Computed values

Q: What does DFT (PBEsol) give for Si substituting for Ga (site 2 of 5) in Ga5AlN6 [P3m1] (20% Si) (remark: doubtful)?
A: The total spin moment per cell is 0.331 μ_B and the largest on-site spin moment is 0.053 μ_B.

Q: What does r2SCAN+SOC give for B_C (site 2 of 2) in C3NbTa2 [C2/m, #12] (site fraction 1/15) (remark: doubtful: it includes the strain energy of another functional's geometry)?
A: The substitutional energy is 0.10 eV.

Task: estimate the PBE+D3(BJ) result for As_Te (site 1 of 3) in Pt4Se5Te3 [P3m1, #156] (site fraction 1/9).
Answer: length of lattice vector a 3.873 Å, c 19.48 Å, average of the 3 shortest interatomic distances from the doping site 2.508 Å and ΔV_atom/V_atom -0.835 %

Q: What does DFT (PBE) give for a neutral Au vacancy in Li3Au [Fm-3m] (32-atom cell)?
A: The DOS within ~0.4 eV of EF is 0.345 states/eV per atom.

Task: estimate the PET-OMat-S+D3(BJ) (machine-learned potential) result for Ge_In in epsilon-indium sulfide (site fraction 1/12).
Answer: substitutional energy 1.30 eV

Task: estimate the PET-OMat-S (machine-learned potential) result for Ni3Sb4 [C2/m, #12].
Answer: incompressibility 91 GPa

Task: estimate the MACE-MPA-0 (machine-learned potential) result for Vac_Zn⁰ (site 1 of 2) in CdMg2O5Zn2 [Cm, #8] (30-atom cell, chemical potentials of the pure elements).
Answer: E_form 4.61 eV

Q: What does PET-OMat-S (machine-learned potential) give for CN2Ti2Zr [I4mm, #107] (remark: without LO-TO splitting)?
A: The top zone-centre optical mode is 643 cm^-1.

Q: What does r2SCANh give for As_S (site 1 of 3) in GeS3SeSn [P1, #1] (site fraction 1/18)?
A: The theoretical largest Eg near the Fermi energy is 1.775 eV, the theoretical occupied-unoccupied gap is 1.775 eV, the total spin moment per cell is 1 μ_B and the largest on-site spin moment is 0.356 μ_B.

Task: estimate the DFT (PBEsol) result for the Ga2InP3(11-20) surface [P3m1, #156] (5.9 Å slab).
Answer: average nearest-neighbour interatomic distance 2.366 Å, slab thickness d between the centres of the outermost atoms 4.659 Å and shortest interatomic distance d_min 2.317 Å

Task: estimate the revPBE+D3(BJ) result for a film, in (010) orientation, of MgS3Zn2 (thickness ≈ 12 Å, indexed as {110} in the underlying cubic cell).
Answer: theoretical band-gap energy 2.85 eV

Q: What does SevenNet-0 (machine-learned potential) give for a neutral F interstitial in PtSeTe [P3m1] (27-atom cell, from the pure elements) (remark: doubtful: it includes the strain energy of another functional's geometry)?
A: The E_form is -0.53 eV.

Q: What does r2SCAN+D3(BJ) give for Ga12SSe2Te9 [P31m, #157]?
A: The theoretical band-gap energy is 0.76 eV.

Q: What does PBE+D3 give for the (010) surface of Ge2N2O [Cmc21] (11.6 Å film) (remark: doubtful: it includes the strain energy of another functional's geometry)?
A: The surface energy γ is 1.58 J/m2.

Q: What does r2SCAN+SOC give for a two-dimensional (2D) nanosheet of NbSe4W [Cm, #8] (3-layer)?
A: The E_vac − EF is 5.55 eV.

Q: What does r2SCAN meta-GGA give for a neutral Mo vacancy in TiTaMo2Si8 [C222] (24-atom cell)?
A: The mean outward relaxation of the nearest neighbours around the defect is -0.039 Å and the maximum change in position of a host atom is 0.186 Å.

Task: estimate the DFT (PBEsol) result for Bi_Sn in Si5Sn [P2/m, #10] (site fraction 1/4).
Answer: theoretical occupied-unoccupied gap 0.000 eV

Task: estimate the DFT-LDA result for ScNbB2 [Pmn21].
Answer: DOS within ~0.2 eV of EF 0.599 states/eV per atom

Task: estimate the SCAN result for a two-dimensional (2D) nanosheet of BiSbSnTe4 (remark: doubtful).
Answer: conduction band minimum below the vacuum level 4.32 eV

Q: What does r2SCAN meta-GGA give for Vac_S⁰ (next to 4 Cd) in BeCd3S2Se2 [P3m1, #156] (32-atom cell, chemical potentials of the pure elements)?
A: The E_form is 3.00 eV.

Task: estimate the PET-OMAD-S (machine-learned potential) result for the (010) surface of alpha-SnS [Pnma] (8.0 Å film).
Answer: surface energy γ 0.40 J/m2

Task: estimate the DFT (PBE) result for the strontium bromide(100) surface [Pnma, #62] (17.3 Å slab).
Answer: surface energy γ 0.10 J/m2

Task: estimate the PET-MAD-S 1.6 (machine-learned potential) result for NbSi4W [P-1, #2].
Answer: Hill shear modulus 159.0 GPa, E_VRH 366.2 GPa, Poisson's ratio νH in the Hill approximation 0.152, longitudinal wave velocity of the polycrystalline aggregate 7.069 km/s, speed of sound (shear waves, polycrystal) 4.529 km/s and ΘD (elastic) 616.1 K

Task: estimate the r2SCAN+D4 result for Te_Sb (site 2 of 5) in Al6AsSb5 [Pm, #6] (site fraction 1/10) (remark: doubtful: it includes the strain energy of another functional's geometry).
Answer: substitutional energy 0.56 eV